First-principles data

Compound, Symmetry, System, Method, Formation energy per atom [eV per atom]
ReBe16Sn15As32, P-4, -, r²SCANh, -0.23
C₃₁SZr₃₂, Pm-3m, no spin, r²SCAN, -1.02
SnAs3, R-3m, -, r²SCAN+rVV10, -0.06
Co₂Fe₈Ga, C2/m, -, r²SCAN, -0.09
Al₂Ba₃Si₂, Immm, -, r²SCAN+rVV10, -0.47
LaO₃V, Pnma, -, r²SCAN+U, -3.27
BiGa₃₁O₄₈, P1, -, r²SCANh, -1.98
N₃SiTi₄, P6₃/mmc, -, r²SCAN+rVV10, -1.69
Li₃₂O₆₄SbTa₃₁, P-6m2, -, r²SCAN, -2.54
Ca₃Ga₃N₅, P-1, -, LDA, -0.96
Tm4HfN5, I4/m, -, r²SCAN, -2.12
La₃Pd₄, R-3, -, r²SCAN, -0.86